Compound; Symmetry; Functional; λ_dip (reflectance) [nm]; Reflectance R(λ_dip) [%]
intermetallic ZrTi2Co2; #36; r2SCAN; 570; 54